Calculated properties

formula, symmetry, system, theory, remark, result, measured
graphite (C), P63/mmc, -, vdW-DF, doubtful, lowest optical phonon at the zone centre (negative if imaginary) -53.33 cm⁻¹, -
Pt2GeSi, P21/m, "+3% biaxial strain in the (010) plane, other dimensions held", GGA-PBE, -, "density of states within about 0.2 eV of the Fermi level 0.313 states/eV per atom; energy relative to the unstrained cell 27.81 meV/atom; mean in-plane stress, positive in tension 8.217 GPa", -
Sc3YAl2N6, Cm, -, GGA-PBEsol, -, mean electron effective mass 0.66 electron masses, -
MgZn2O3, R3, 10 GPa, revTPSS, -, volume 11.2 Å³ per atom, -
ZrC, R3m, -, MACE-MPA-0 (machine-learned potential), -, formation energy -0.31 eV per atom, ZrC (Fm-3m): formation enthalpy = -47.8 kcal/mol
CdZnS2, P3m1, "P3m1 ordering, 25% unlike pairs", Stillinger-Weber (force field), -, volume 22.1 Å³ per atom, -
SbVSe2Te2, P2/m, -, GGA-PBEsol, -, net magnetic moment 0.00 μB per atom, -
TiSeTe, -, isolated sheet, GGA-PBEsol, -, work function 5.22 eV, -